Computed values

Na2MgPO4F [Pbcn, orthorhombic]; r²SCAN; principal EFG component Vzz at the Mg site 0.35 ×10²¹ V/m²; EFG asymmetry (Mg) 0.80; Mg quadrupolar coupling constant CQ (absolute value) 1.68 MHz; highest ν_NQR(Mg) 0.458 MHz; principal EFG component Vzz at the P site -1.65 ×10²¹ V/m²; EFG asymmetry (P) 0.40
Bi2Y6SbTe3 [C2/m, monoclinic]; r2SCAN+rVV10; mean energy of the filled tellurium 5p states measured from the Fermi level -4.53 eV